Simulation summary

- hydroxyl-terminated α-Al<sub>2</sub>O<sub>3</sub>(0001), 15.3 bridging OH per nm², reaction O-H* + (O)2BCl* → (O)3B* + HCl (later ligand exchange; following O-H* + BCl3 → O-BCl2* + HCl and then O-H* + O-BCl2* → (O)2BCl* + HCl; the grafted B is bonded to two O and one OH of the surface), lateral cell area of 1.37 nm²: r2SCAN+rVV10 d(H–Cl) at the TS (bond formed) 1.88 angstrom, transition-state interatomic distance of the O–H bond broken in the reaction 1.02 angstrom, transition-state interatomic distance of the B–Cl bond broken in the reaction 2.54 angstrom, lower bound on the imaginary frequency of the transition state 134 cm⁻¹